When a neutral native nitrogen interstitial (Nᵢ) in MgGeN₂ (No. 160) (periodic cell with 28 atoms) is calculated with PBEsol, the total spin magnetic moment of the cell is 1 μ_B and the largest local magnetic moment (spin contribution) is 0.258 μ_B.